perovskite YRuO3 by r²SCAN shifted to the HSE06 gap => real part of the refractive index for E ∥ a at 589 nm 4.51, refractive index for 589 nm light polarised parallel to the b-axis 4.13, refractive index along the c axis at 589 nm 4.46